DFT results

According to r2SCAN meta-GGA, AuTl2Sn3 [P-3m1] has a formation energy of 0.06 eV per atom.

According to r2SCAN meta-GGA, Sr2Pd3Sb2As (116) [Immm] has a work function of 3.90 eV.

At the r²SCAN+rVV10 level, iridarsenite (IrAs2) [P21/c] shows a calculated band gap of 0.91 eV. Measurements on IrAs2 (P21/c) find an optical gap of 1.0 eV (298 K, approximate).

According to r2SCAN meta-GGA, Ni5Pt7 [C2/m] has an energy of the cheapest swap of two unlike atoms of -0.14 eV.